Relaxed structures from a DFT study of In on Zn's site next to interstitial H in ZnSe (F-43m)

They can include metastable forms, forms that only their symmetry keeps from distorting, and reference structures, such as a clean host or a free molecule. Many lattices were held, and may come from another functional. Learned potentials proposed many of the starting structures, and made any amorphous part.

A supercell with the defect (1 H, 1 In, 32 Se and 31 Zn atoms), relaxed in r2SCAN:
65
Lattice="0 11.333 0 -11.333 0 0 0 0 11.333" pbc="T T T"
Zn -2.845 2.822 0.004
Zn -5.676 5.68 0.012
Zn -0.005 5.662 0.009
Zn -8.504 8.497 0.004
Zn -11.319 11.323 0.012
Se -9.902 1.424 1.402
Se -4.262 1.405 1.425
Se -1.426 4.24 1.391
Se -7.113 4.26 1.387
Se -9.918 7.082 1.418
Se -4.243 7.098 1.402
Se -7.08 9.921 1.402
Se -1.406 9.886 1.387
Zn -5.771 2.784 2.781
Zn -0.016 2.847 2.849
Zn -8.508 5.661 2.838
Zn -2.819 5.651 2.848
Zn -5.678 8.489 2.818
Zn -0.005 8.491 2.838
Zn -2.882 11.228 2.781
Zn -8.511 11.323 2.819
Se -1.298 1.167 4.131
Se -4.499 4.369 4.13
Se -7.114 7.113 4.239
Se -9.887 9.886 4.239
Se -7.107 1.392 4.259
Se -9.891 4.24 4.26
H -1.487 4.181 4.315
Se -1.426 7.108 4.26
Se -4.275 9.892 4.259
In -2.525 3.142 5.359
Zn -5.626 0.04 5.672
Zn -8.503 2.822 5.678
Zn -5.771 5.718 5.714
Zn -0.011 5.655 5.655
Zn -8.483 8.516 5.684
Zn -2.845 8.496 5.678
Zn -11.281 11.228 5.715
Se -4.152 1.514 6.986
Se -9.926 1.405 7.094
Se -7.107 4.241 7.108
Se -9.899 7.1 7.08
Se -4.262 7.073 7.095
Se -7.052 9.948 7.075
Se -1.426 9.892 7.108
Se -1.296 4.37 7.331
Zn -2.839 0.04 8.459
Zn -5.626 2.827 8.46
Zn -8.509 5.681 8.512
Zn -11.319 8.49 8.512
Zn -5.669 8.514 8.502
Zn -8.485 11.33 8.502
Zn -11.281 2.785 8.604
Zn -2.881 5.718 8.604
Se -7.052 1.425 9.885
Se -1.426 1.392 9.94
Se -4.274 4.241 9.94
Se -9.887 4.261 9.947
Se -7.078 7.098 9.914
Se -1.406 7.113 9.947
Se -9.902 9.922 9.914
Se -4.241 9.948 9.885
Zn -8.484 2.815 11.317
Zn -2.852 8.516 11.317
Zn -5.669 11.33 11.318

A supercell with the defect (1 H, 1 In, 32 Se and 31 Zn atoms), relaxed in HSE06:
65
Lattice="0 11.333 0 -11.333 0 0 0 0 11.333" pbc="T T T"
Zn -2.849 2.818 0.004
Zn -5.676 5.684 0.015
Zn -0.007 5.659 0.012
Zn -8.504 8.494 0.005
Zn -11.315 11.324 0.015
Se -9.903 1.43 1.404
Se -4.264 1.402 1.427
Se -1.43 4.237 1.392
Se -7.113 4.262 1.389
Se -9.919 7.08 1.42
Se -4.237 7.098 1.403
Se -7.08 9.92 1.401
Se -1.404 9.886 1.389
Zn -5.772 2.783 2.782
Zn -8.512 5.659 2.841
Zn -5.677 8.486 2.814
Zn -0.006 8.487 2.841
Zn -2.882 11.227 2.782
Zn -8.514 11.323 2.814
Zn -0.019 2.852 2.854
Zn -2.815 5.649 2.851
Se -1.305 1.175 4.138
Se -4.49 4.363 4.136
Se -7.113 7.111 4.238
Se -9.888 9.886 4.238
Se -7.109 1.39 4.259
Se -9.893 4.238 4.265
H -1.481 4.193 4.308
Se -1.429 7.106 4.264
Se -4.276 9.89 4.259
In -2.521 3.149 5.353
Zn -5.621 0.045 5.671
Zn -8.505 2.817 5.682
Zn -5.771 5.717 5.715
Zn -0.016 5.651 5.653
Zn -8.477 8.521 5.684
Zn -2.849 8.494 5.682
Zn -11.283 11.228 5.715
Se -4.141 1.525 6.973
Se -9.928 1.401 7.098
Se -7.109 4.24 7.109
Se -9.901 7.099 7.073
Se -4.265 7.072 7.098
Se -1.426 9.89 7.109
Se -7.048 9.952 7.074
Se -1.304 4.363 7.324
Zn -2.839 0.045 8.452
Zn -5.621 2.827 8.452
Zn -8.513 5.684 8.511
Zn -11.314 8.487 8.512
Zn -5.669 8.517 8.504
Zn -8.482 11.33 8.504
Zn -11.284 2.783 8.606
Zn -2.883 5.717 8.606
Se -7.048 1.427 9.882
Se -1.428 1.389 9.942
Se -4.277 4.239 9.942
Se -9.889 4.261 9.946
Se -7.079 7.098 9.914
Se -1.404 7.11 9.947
Se -9.9 9.92 9.915
Se -4.239 9.952 9.881
Zn -8.479 2.815 11.313
Zn -2.85 8.521 11.312
Zn -5.669 11.33 11.315

A supercell with the defect (1 H, 1 In, 32 Se and 31 Zn atoms), relaxed in PBEsol:
65
Lattice="0 11.333 0 -11.333 0 0 0 0 11.333" pbc="T T T"
Zn -2.852 2.815 0.007
Zn -5.676 5.686 0.015
Zn -0.008 5.659 0.014
Zn -8.505 8.495 0.005
Zn -11.313 11.324 0.015
Se -9.901 1.432 1.402
Se -4.266 1.4 1.429
Se -1.431 4.236 1.394
Se -7.114 4.263 1.387
Se -9.919 7.08 1.419
Se -4.235 7.099 1.401
Se -7.08 9.92 1.4
Se -1.403 9.885 1.387
Zn -5.777 2.786 2.782
Zn -8.514 5.658 2.841
Zn -5.677 8.486 2.813
Zn -0.009 8.485 2.841
Zn -2.881 11.223 2.782
Zn -8.514 11.323 2.813
Zn -0.019 2.85 2.852
Zn -2.817 5.648 2.852
Se -1.293 1.166 4.126
Se -4.5 4.373 4.126
Se -7.114 7.112 4.235
Se -9.887 9.885 4.236
Se -7.11 1.391 4.26
Se -9.895 4.237 4.265
H -1.473 4.193 4.302
Se -1.429 7.104 4.265
Se -4.276 9.889 4.26
In -2.521 3.145 5.356
Zn -5.624 0.042 5.671
Zn -8.507 2.815 5.684
Zn -5.776 5.717 5.713
Zn -0.012 5.654 5.654
Zn -8.477 8.523 5.682
Zn -2.851 8.492 5.684
Zn -11.282 11.223 5.713
Se -4.151 1.516 6.985
Se -9.93 1.401 7.099
Se -7.11 4.24 7.109
Se -9.898 7.102 7.072
Se -4.266 7.069 7.099
Se -1.426 9.889 7.109
Se -7.049 9.951 7.074
Se -1.29 4.377 7.331
Zn -2.838 0.042 8.458
Zn -5.625 2.829 8.458
Zn -8.512 5.687 8.512
Zn -11.313 8.488 8.511
Zn -5.669 8.516 8.503
Zn -8.483 11.33 8.503
Zn -11.283 2.787 8.608
Zn -2.879 5.717 8.608
Se -7.05 1.426 9.883
Se -1.426 1.392 9.943
Se -4.275 4.24 9.943
Se -9.887 4.264 9.947
Se -7.078 7.1 9.914
Se -1.403 7.113 9.947
Se -9.9 9.921 9.914
Se -4.24 9.95 9.883
Zn -8.479 2.817 11.311
Zn -2.849 8.521 11.311
Zn -5.67 11.329 11.316

A supercell with the defect (1 H, 1 In, 32 Se and 31 Zn atoms), relaxed in RPBE:
65
Lattice="0 11.333 0 -11.333 0 0 0 0 11.333" pbc="T T T"
Zn -2.852 2.814 0.006
Zn -5.676 5.687 0.017
Zn -0.008 5.658 0.013
Zn -8.506 8.493 0.007
Zn -11.312 11.323 0.017
Se -9.9 1.434 1.401
Se -4.265 1.401 1.432
Se -1.431 4.235 1.39
Se -7.115 4.263 1.386
Se -9.92 7.079 1.42
Se -4.233 7.1 1.401
Se -7.08 9.92 1.4
Se -1.403 9.884 1.387
Zn -5.78 2.779 2.782
Zn -8.514 5.657 2.842
Zn -5.678 8.484 2.812
Zn -0.009 8.486 2.842
Zn -2.888 11.219 2.783
Zn -8.516 11.322 2.812
Zn -0.019 2.848 2.852
Zn -2.818 5.648 2.851
Se -1.296 1.161 4.129
Se -4.505 4.371 4.129
Se -7.115 7.113 4.236
Se -9.886 9.884 4.237
Se -7.112 1.387 4.263
Se -9.892 4.236 4.266
H -1.467 4.201 4.296
Se -1.43 7.107 4.265
Se -4.28 9.887 4.263
In -2.514 3.153 5.347
Zn -5.616 0.051 5.675
Zn -8.506 2.815 5.685
Zn -5.78 5.718 5.72
Zn -0.014 5.652 5.656
Zn -8.472 8.528 5.687
Zn -2.852 8.493 5.685
Zn -11.282 11.22 5.721
Se -4.134 1.533 6.967
Se -9.931 1.401 7.098
Se -7.112 4.237 7.113
Se -9.897 7.102 7.069
Se -4.265 7.068 7.098
Se -1.43 9.887 7.113
Se -7.043 9.957 7.075
Se -1.295 4.371 7.338
Zn -2.842 0.05 8.448
Zn -5.616 2.824 8.449
Zn -8.514 5.688 8.512
Zn -11.312 8.485 8.512
Zn -5.669 8.515 8.503
Zn -8.484 11.33 8.503
Zn -11.282 2.779 8.613
Zn -2.887 5.717 8.613
Se -7.043 1.426 9.876
Se -1.43 1.386 9.945
Se -4.28 4.236 9.945
Se -9.886 4.263 9.947
Se -7.078 7.1 9.914
Se -1.403 7.113 9.948
Se -9.899 9.921 9.914
Se -4.241 9.957 9.876
Zn -8.473 2.812 11.306
Zn -2.854 8.526 11.306
Zn -5.669 11.33 11.317
